Relaxed structures from a DFT study of Si on Al's site at the As core of the 30° Shockley partial in AlAs (F-43m)

They can include metastable forms and reference structures, such as a clean host or a free molecule. Learned potentials proposed many of the starting structures, and made any amorphous part.

The host after the guest has left (288 Al and 288 As atoms), relaxed in r2SCAN:
576
Lattice="21.4726 -19.6914 0.9582 20.3661 19.6914 -0.876 0 0 16.0645" pbc="T T T"
As 12.52 9.428 -0.378
Al 14.858 10.236 -0.254
Al 28.78 10.199 -0.33
As 17.223 6.143 -0.212
As 24.189 6.12 -0.18
Al 19.548 6.949 -0.178
Al 26.503 6.93 -0.236
As 19.519 9.406 -0.187
As 26.47 9.385 -0.239
Al 21.84 10.215 -0.182
As 14.886 12.699 -0.225
Al 24.156 13.483 -0.175
As 21.841 12.675 -0.142
Al 17.219 13.512 -0.147
As 24.182 15.944 -0.091
As 17.289 15.973 -0.051
Al 19.622 16.806 -0.02
Al 13.022 -2.933 0.216
Al 26.903 -2.865 0.217
As 29.346 -6.942 0.383
Al 10.755 -6.333 0.419
As 10.793 -3.921 0.389
As 31.699 -3.591 0.37
Al 31.677 -6.074 0.474
As 8.42 -7.058 0.564
Al 6.117 -2.931 0.701
Al 34.056 -2.816 0.831
As 6.165 -0.459 0.896
Al 3.943 0.441 1.016
As 41.32 -0.425 1.134
As 34.227 -0.374 1.233
Al 39.01 0.41 1.167
As 4.258 2.884 1.238
Al 6.616 3.685 1.339
As 6.67 6.145 1.41
Al 34.554 3.748 1.479
As 34.59 6.199 1.51
As 32.247 3.014 1.634
Al 9.011 6.952 1.556
Al 11.354 10.277 1.607
As 9.655 -0.656 1.664
As 11.451 2.827 1.652
As 13.715 6.147 1.701
Al 29.96 6.989 1.652
As 29.944 9.432 1.667
Al 13.773 3.688 1.766
Al 27.726 3.669 1.824
As 20.71 6.127 1.838
As 27.666 6.129 1.766
Al 23.028 6.935 1.829
Al 16.047 6.959 1.783
As 16.031 9.419 1.765
As 22.995 9.392 1.821
Al 18.36 10.23 1.819
Al 25.311 10.196 1.779
As 25.305 12.651 1.812
As 30.082 -0.43 1.914
Al 11.821 0.403 1.938
As 25.42 2.849 1.889
As 18.458 2.859 1.879
Al 20.777 3.67 1.894
As 18.377 12.692 1.86
Al 20.702 13.508 1.878
As 16.311 -0.418 2.043
As 23.244 -0.427 2.029
Al 18.611 0.405 2.022
Al 25.554 0.394 1.997
As 20.766 15.972 1.973
Al 23.091 16.798 1.951
As 18.778 -16.816 2.223
Al 21.095 -15.991 2.201
Al 21.136 -6.151 2.242
As 14.143 -3.719 2.247
As 21.071 -3.694 2.163
Al 16.438 -2.876 2.169
Al 23.391 -2.881 2.173
As 21.157 -13.53 2.266
Al 16.532 -12.69 2.308
Al 23.483 -12.717 2.29
As 23.5 -10.254 2.296
As 16.531 -10.234 2.322
Al 18.846 -9.422 2.282
As 18.818 -6.964 2.251
As 25.815 -6.98 2.303
Al 14.186 -6.178 2.312
As 28.097 -3.689 2.266
Al 9.59 -3.061 2.321
Al 30.422 -2.83 2.304
Al 32.219 0.662 2.303
Al 11.903 -9.48 2.438
Al 25.829 -9.444 2.353
As 11.894 -7.04 2.444
Al 28.141 -6.146 2.367
As 30.503 -10.264 2.469
As 32.847 -6.937 2.512
Al 7.26 -6.274 2.582
As 7.293 -3.838 2.611
Al 35.193 -6.154 2.73
Al 7.627 0.391 2.666
As 35.251 -3.694 2.821
Al 37.607 -2.884 2.922
As 2.979 -0.436 3.086
As 37.833 -0.431 3.138
Al 0.642 0.408 3.101
Al 35.529 0.375 3.226
As 7.857 2.789 3.31
As 35.678 2.857 3.448
Al 33.436 6.998 3.539
Al 10.203 3.625 3.592
As 10.193 6.102 3.583
As 12.523 9.43 3.638
Al 31.15 3.815 3.674
As 31.108 6.248 3.66
Al 12.523 6.956 3.686
Al 28.782 10.22 3.692
As 14.944 2.864 3.814
As 28.892 2.853 3.822
As 17.217 6.136 3.805
As 24.191 6.122 3.836
Al 19.543 6.945 3.84
Al 26.504 6.94 3.778
As 19.521 9.405 3.828
As 26.472 9.395 3.777
Al 14.859 10.241 3.762
Al 21.844 10.217 3.834
As 14.88 12.706 3.792
Al 24.176 13.489 3.84
As 21.942 2.849 3.913
Al 17.276 3.678 3.868
Al 24.253 3.665 3.889
As 21.856 12.68 3.872
Al 17.215 13.513 3.871
As 24.242 15.96 3.92
As 12.787 -0.442 4.038
As 19.769 -0.421 4.041
As 26.686 -0.426 4.039
Al 15.102 0.415 4.012
Al 22.076 0.394 4.026
Al 28.992 0.376 3.959
As 17.278 15.973 3.971
Al 19.612 16.8 3.994
As 22.267 -16.819 4.2
Al 17.615 -15.995 4.241
Al 24.604 -16.008 4.228
As 17.593 -3.694 4.186
As 24.572 -3.701 4.205
Al 12.952 -2.903 4.231
Al 19.902 -2.876 4.161
Al 26.895 -2.872 4.242
As 17.676 -13.529 4.303
As 24.657 -13.545 4.302
Al 19.992 -12.708 4.275
As 20.005 -10.246 4.289
Al 15.373 -9.426 4.341
Al 22.326 -9.431 4.294
As 15.346 -6.971 4.321
As 22.306 -6.971 4.26
Al 17.655 -6.151 4.26
Al 24.632 -6.158 4.291
Al 26.999 -12.754 4.393
As 27.014 -10.276 4.374
As 13.066 -10.248 4.436
As 29.349 -6.947 4.398
Al 10.705 -6.208 4.433
As 10.666 -3.746 4.4
As 31.712 -3.586 4.38
Al 29.339 -9.423 4.459
Al 31.68 -6.074 4.487
As 8.398 -7.023 4.598
Al 6.232 -3.017 4.663
As 6.772 -0.591 4.74
Al 34.092 -2.848 4.832
Al 32.287 0.661 4.892
As 41.251 -0.428 5.126
Al 4.272 0.392 5.099
Al 38.947 0.414 5.181
As 34.43 -0.441 5.266
As 4.35 2.843 5.272
Al 6.723 3.546 5.397
As 6.717 6.048 5.443
Al 34.576 3.753 5.478
As 34.599 6.202 5.527
Al 9.027 6.939 5.575
Al 11.356 10.276 5.623
As 11.375 2.849 5.684
As 32.289 2.993 5.654
As 13.7 6.133 5.72
Al 29.954 7.006 5.684
As 29.939 9.45 5.692
Al 13.734 3.666 5.79
Al 27.716 3.677 5.814
As 27.662 6.137 5.781
Al 16.036 6.948 5.799
Al 23.024 6.93 5.844
As 16.027 9.411 5.779
As 22.988 9.385 5.839
Al 18.357 10.223 5.834
Al 25.303 10.186 5.798
As 25.282 12.636 5.839
Al 11.447 0.407 5.896
As 18.449 2.857 5.895
As 25.412 2.851 5.902
Al 20.771 3.665 5.911
As 20.705 6.122 5.854
As 18.379 12.685 5.872
Al 20.703 13.503 5.89
As 9.028 -0.602 6.046
As 16.266 -0.417 6.029
As 30.277 -0.366 5.957
Al 18.579 0.403 6.024
Al 25.523 0.394 6.027
As 20.771 15.966 5.976
Al 23.097 16.791 5.956
As 23.222 -0.43 6.054
As 18.77 -16.815 6.234
Al 21.092 -15.991 6.208
As 14.109 -3.699 6.247
As 21.068 -3.696 6.185
Al 16.41 -2.873 6.175
Al 23.386 -2.883 6.193
As 21.155 -13.529 6.274
Al 16.538 -12.687 6.324
Al 23.479 -12.708 6.294
As 16.534 -10.231 6.343
As 23.502 -10.247 6.304
Al 18.847 -9.421 6.3
As 18.818 -6.963 6.272
As 25.826 -6.969 6.312
Al 14.169 -6.159 6.324
Al 21.135 -6.153 6.26
As 28.125 -3.669 6.279
Al 30.454 -2.795 6.317
Al 11.89 -9.442 6.446
Al 25.833 -9.433 6.356
As 11.866 -6.989 6.435
Al 28.154 -6.133 6.381
Al 9.438 -3.014 6.416
As 30.507 -10.275 6.485
As 32.845 -6.938 6.529
Al 7.22 -6.264 6.635
As 7.182 -3.83 6.732
Al 35.189 -6.152 6.755
As 35.239 -3.692 6.859
Al 37.593 -2.876 6.945
As 2.931 -0.434 6.981
Al 0.618 0.419 7.025
As 37.787 -0.418 7.183
Al 35.482 0.435 7.307
As 7.906 2.81 7.517
As 35.679 2.893 7.472
Al 33.43 7.004 7.549
As 10.211 6.139 7.621
Al 10.22 3.676 7.684
Al 31.128 3.75 7.665
As 31.118 6.202 7.664
Al 12.537 6.975 7.71
As 12.53 9.444 7.656
Al 28.774 10.228 7.713
As 14.927 2.862 7.829
As 28.858 2.878 7.827
As 17.21 6.131 7.822
Al 26.502 6.935 7.799
As 19.515 9.4 7.846
As 26.469 9.392 7.797
Al 14.866 10.244 7.778
As 14.89 12.705 7.805
Al 29.028 0.429 7.91
As 21.94 2.848 7.93
Al 17.262 3.672 7.882
Al 24.255 3.665 7.908
As 24.188 6.122 7.853
Al 19.537 6.94 7.856
Al 21.836 10.211 7.852
As 21.838 12.671 7.894
Al 17.223 13.515 7.882
Al 24.153 13.481 7.865
As 12.673 -0.419 7.973
As 26.725 -0.417 8.025
Al 15.021 0.404 7.974
Al 22.051 0.392 8.045
As 24.174 15.942 7.958
As 17.291 15.974 7.975
Al 19.625 16.806 8.001
As 19.736 -0.421 8.051
Al 8.164 0.394 8.063
As 22.267 -16.814 8.198
Al 24.603 -15.995 8.226
As 17.57 -3.688 8.196
As 24.583 -3.697 8.216
Al 12.917 -2.871 8.228
Al 19.884 -2.876 8.174
Al 26.907 -2.865 8.249
Al 17.623 -15.989 8.259
As 17.682 -13.525 8.318
As 24.656 -13.534 8.292
Al 19.996 -12.706 8.287
As 20.012 -10.245 8.302
Al 22.332 -9.429 8.306
As 15.33 -6.961 8.331
As 22.314 -6.97 8.273
Al 24.638 -6.155 8.302
Al 17.643 -6.146 8.273
Al 26.997 -12.738 8.367
As 27.012 -10.265 8.37
As 13.051 -10.23 8.445
Al 15.364 -9.42 8.354
As 29.348 -6.949 8.414
As 10.648 -3.743 8.409
As 31.7 -3.594 8.401
Al 29.34 -9.424 8.47
Al 10.695 -6.196 8.451
Al 31.678 -6.077 8.505
As 8.395 -7.02 8.621
Al 6.101 -2.908 8.785
Al 34.057 -2.818 8.861
Al 3.945 0.466 9.049
As 6.152 -0.455 9.079
As 41.305 -0.422 9.113
Al 39 0.41 9.169
As 34.229 -0.376 9.261
As 4.275 2.904 9.289
Al 6.639 3.715 9.417
Al 34.555 3.746 9.506
As 6.673 6.17 9.453
As 34.594 6.196 9.536
Al 9.019 6.958 9.601
Al 11.358 10.28 9.643
As 11.45 2.865 9.728
As 32.248 3.011 9.664
As 13.717 6.158 9.743
Al 29.962 6.999 9.683
As 29.943 9.445 9.699
Al 13.769 3.7 9.823
As 27.668 6.134 9.799
Al 16.048 6.962 9.821
As 16.03 9.421 9.798
Al 25.31 10.205 9.814
As 30.086 -0.43 9.947
As 18.441 2.856 9.908
As 25.421 2.851 9.919
Al 20.765 3.664 9.925
Al 27.727 3.673 9.856
As 20.705 6.122 9.87
Al 23.024 6.935 9.861
As 22.995 9.393 9.855
Al 18.358 10.229 9.853
As 18.371 12.69 9.893
As 25.301 12.661 9.855
Al 20.693 13.506 9.912
As 16.198 -0.41 10.026
Al 18.534 0.4 10.027
Al 25.556 0.395 10.026
As 20.743 15.968 10.006
Al 23.058 16.807 9.988
As 9.431 -0.44 10.086
As 23.246 -0.428 10.052
Al 11.668 0.434 10.057
As 18.779 -16.817 10.245
Al 21.095 -15.988 10.216
As 21.071 -3.695 10.189
Al 16.387 -2.864 10.186
Al 23.391 -2.882 10.201
As 21.159 -13.528 10.285
Al 16.535 -12.691 10.336
Al 23.483 -12.711 10.302
As 16.535 -10.235 10.348
As 23.501 -10.25 10.317
Al 18.849 -9.422 10.309
As 18.82 -6.965 10.277
As 25.818 -6.976 10.325
Al 21.138 -6.152 10.269
Al 14.158 -6.143 10.335
As 14.079 -3.68 10.251
As 28.101 -3.689 10.298
Al 30.426 -2.83 10.337
Al 32.224 0.66 10.334
Al 25.83 -9.437 10.364
Al 28.145 -6.146 10.397
Al 9.486 -2.883 10.403
As 30.507 -10.259 10.508
Al 11.885 -9.423 10.464
As 11.851 -6.961 10.463
As 32.849 -6.934 10.546
Al 7.242 -6.219 10.648
As 7.241 -3.772 10.728
Al 35.194 -6.152 10.762
As 35.252 -3.692 10.851
Al 37.607 -2.882 10.949
As 2.845 -0.418 11.049
Al 0.557 0.421 11.092
Al 7.394 0.413 11.094
As 37.839 -0.428 11.157
Al 35.534 0.373 11.251
As 7.788 2.846 11.427
As 35.679 2.856 11.474
As 10.183 6.09 11.638
Al 33.437 7.001 11.558
Al 10.173 3.604 11.669
Al 31.153 3.814 11.703
As 31.112 6.246 11.685
Al 12.514 6.951 11.728
As 12.519 9.427 11.675
Al 28.785 10.229 11.723
As 17.218 6.135 11.841
Al 26.506 6.945 11.81
As 26.476 9.402 11.81
Al 14.855 10.239 11.796
As 14.876 12.704 11.825
As 21.942 2.849 11.94
As 14.951 2.863 11.856
As 28.894 2.853 11.852
Al 17.278 3.678 11.906
Al 24.253 3.666 11.919
As 24.193 6.124 11.866
Al 19.543 6.945 11.874
As 19.519 9.404 11.862
Al 21.84 10.217 11.868
As 21.845 12.678 11.908
Al 17.209 13.512 11.904
Al 24.16 13.495 11.878
As 19.754 -0.421 12.031
Al 22.066 0.393 12.038
Al 28.994 0.376 11.99
As 17.265 15.973 12.003
As 24.198 15.959 11.966
Al 19.593 16.805 12.027
As 12.754 -0.42 12.136
As 26.687 -0.426 12.068
Al 15.075 0.409 12.058
As 22.234 -16.808 12.225
Al 24.562 -15.974 12.249
As 17.58 -3.691 12.19
As 24.573 -3.701 12.233
Al 19.892 -2.876 12.179
Al 17.614 -15.995 12.266
As 17.68 -13.53 12.329
As 24.638 -13.515 12.322
Al 19.994 -12.707 12.299
As 20.008 -10.246 12.316
Al 22.329 -9.43 12.32
As 15.342 -6.967 12.326
As 22.308 -6.971 12.288
Al 24.634 -6.158 12.318
Al 17.652 -6.149 12.279
Al 12.938 -2.874 12.275
Al 26.896 -2.871 12.271
Al 26.97 -12.693 12.401
As 13.067 -10.243 12.438
As 27.003 -10.231 12.396
Al 15.374 -9.423 12.361
As 29.352 -6.937 12.431
As 31.716 -3.581 12.414
Al 29.339 -9.411 12.491
Al 10.686 -6.137 12.479
Al 31.683 -6.069 12.52
As 10.627 -3.65 12.455
As 8.403 -7.012 12.631
Al 6.147 -2.924 12.779
Al 34.097 -2.845 12.866
Al 32.295 0.66 12.925
As 6.302 -0.465 13.049
Al 4.02 0.426 13.065
As 41.225 -0.423 13.158
Al 38.93 0.414 13.214
As 34.443 -0.438 13.3
As 4.255 2.882 13.295
Al 6.597 3.708 13.396
Al 34.579 3.752 13.506
As 6.663 6.166 13.459
As 34.602 6.201 13.548
Al 9.009 6.952 13.609
As 11.401 2.798 13.736
As 32.291 2.992 13.684
Al 29.957 6.995 13.71
As 29.947 9.436 13.712
Al 11.353 10.279 13.657
Al 13.745 3.662 13.831
Al 27.716 3.674 13.844
As 13.7 6.127 13.758
As 27.663 6.134 13.81
Al 16.036 6.948 13.833
As 16.024 9.41 13.812
Al 25.311 10.199 13.829
As 25.411 2.85 13.931
As 18.468 2.86 13.925
Al 20.784 3.671 13.942
As 20.714 6.128 13.886
Al 23.031 6.937 13.876
As 22.996 9.393 13.87
Al 18.354 10.223 13.867
As 18.371 12.683 13.905
As 25.298 12.654 13.868
Al 20.693 13.502 13.924
As 16.331 -0.422 14.03
As 30.28 -0.364 13.989
Al 18.623 0.405 14.036
As 20.744 15.964 14.013
Al 23.058 16.801 13.993
As 23.216 -0.432 14.073
Al 25.518 0.393 14.053
Al 21.072 -15.982 14.238
As 21.064 -3.696 14.205
Al 16.433 -2.878 14.197
Al 23.383 -2.885 14.219
Al 11.656 0.383 14.213
As 18.755 -16.814 14.266
As 21.148 -13.522 14.307
Al 23.47 -12.696 14.327
As 23.498 -10.237 14.339
Al 18.849 -9.422 14.327
As 18.816 -6.963 14.294
As 25.822 -6.957 14.346
Al 14.185 -6.176 14.342
Al 21.135 -6.153 14.288
As 14.138 -3.72 14.252
As 28.124 -3.664 14.311
Al 30.455 -2.792 14.349
Al 16.542 -12.688 14.351
As 16.535 -10.232 14.365
Al 25.826 -9.418 14.391
As 11.886 -7.019 14.425
Al 28.153 -6.127 14.414
As 30.503 -10.263 14.521
Al 11.899 -9.465 14.454
As 32.845 -6.935 14.563
Al 9.541 -3.028 14.596
Al 7.242 -6.244 14.662
As 7.242 -3.801 14.748
Al 35.188 -6.151 14.79
As 35.239 -3.69 14.895
Al 37.591 -2.873 14.983
As 2.84 -0.423 15.039
Al 0.559 0.422 15.084
Al 7.369 0.44 15.066
As 9.549 -0.622 15.212
As 37.797 -0.416 15.233
Al 35.489 0.437 15.348
As 7.788 2.859 15.401
As 35.677 2.897 15.508
As 10.182 6.097 15.645
Al 33.434 6.991 15.575
Al 10.177 3.617 15.673
Al 31.129 3.746 15.696
As 31.119 6.197 15.694
Al 12.515 6.953 15.739
Al 29.024 0.427 15.94
As 14.973 2.862 15.859
As 28.857 2.876 15.859
Al 17.292 3.688 15.913
Al 24.259 3.664 15.939
Al 15.247 0.418 16.044
As 21.947 2.848 15.963
As 13.008 -0.47 16.083
As 19.759 -0.421 16.08
As 26.718 -0.416 16.055
Al 22.067 0.392 16.075
As 22.23 -16.809 16.236
As 17.586 -3.694 16.223
As 24.577 -3.696 16.249
Al 19.897 -2.876 16.204
Al 17.622 -15.987 16.298
Al 24.558 -15.978 16.258
As 24.636 -13.52 16.335
Al 19.996 -12.705 16.326
As 20.008 -10.243 16.338
Al 22.33 -9.429 16.346
As 22.309 -6.968 16.308
Al 17.651 -6.152 16.303
Al 24.635 -6.155 16.34
As 17.68 -13.523 16.354
Al 26.969 -12.705 16.417
As 27.002 -10.241 16.413
Al 15.369 -9.431 16.383
As 15.341 -6.974 16.356
As 13.057 -10.247 16.463
Al 29.335 -9.416 16.504
